Simulation summary

Calculations on Fe2 Pd2 Pt3 in C2/m (spins up-up-down) with AM05 yield a maximum local spin moment of 2.894 μB and a ΔE vs. the FM-start solution of 158.6 meV per Fe atom.